First-principles data

| Crystal | Symmetry | Theory | Calculated direct gap E_g^dir [eV] |
|---|---|---|---|
| AgInO8Se2 | C2/m | HSE06 | 3.00 |
| Cr2Cs2Te3 | P-1 | HSE06 | 1.55 |